According to HSE06+D3(BJ), C9H7N3 in P-1, #2 has a calculated bandgap of 2.75 eV.
According to HSE12, MgMnF6 in Fm-3m, #225 (↑↑ spin arrangement) has a calculated bandgap of 5.58 eV.
At the r²SCAN level, Cs3NbO4 in Imm2, #44 (-0.75% isotropic strain within the (001) plane) shows a calculated bandgap of 4.03 eV.
At the TASK level, Ca3PSb in Pmmn shows a calculated bandgap of 1.65 eV.